Simulation summary

formula	space group	system	functional	remark	result
Cu (copper)	Fm-3m	Ru_Cu-C_i pair, 108-site supercell, 4.08 Å apart, sharing 1 host neighbour, C beside 6 Cu	PBEsol on rescaled r²SCAN geometries	not checked against measurements; may not be converged with the k-mesh	binding energy (positive if they attract) 0.017 eV
Li single atom on defective free-standing 1H-MoS₂ monolayer with a seven-atom vacancy (1 Mo + its 6 S neighbours)	-	-	HSE06+rVV10 on r²SCAN+rVV10 geometries	the same calculation in r2SCAN+rVV10 missed its lab check; the empty opening is metastable	binding energy (at its deepest site, against the free atom, positive if bound) 3.41 eV; energy relative to the free atom (at the transition state for passing through) -3.48 eV; energy relative to an adatom on the pristine sheet (at its deepest site) -1.48 eV; energy relative to an adatom on the pristine sheet (at the transition state for passing through) -1.56 eV